Compound	Case	Method	Remark	Relaxation energy (charge +1, from the geometry of charge 0) [eV]	Huang Rhys factor (charge +1, from the geometry of charge 0)	Effective phonon energy (charge +1, along the +1/0 configuration coordinate) [meV]	Relaxation energy (charge 0, from the geometry of charge +1) [eV]	Huang Rhys factor (charge 0, from the geometry of charge +1)	Effective phonon energy (charge 0, along the +1/0 configuration coordinate) [meV]
bixbyite indium oxide	In monovacancy next to Sn incorporated on the In sublattice, on the In site with 6 O neighbours at a mean 2.18 Å and the In site with 6 O neighbours at a mean 2.19 Å, net spin 1 μB at charge +1 and 0 μB at charge 0	DD-r2SCAN	one charge is never the lowest (negative U); such values missed their lab check	1.50	43	32	1.54	46	31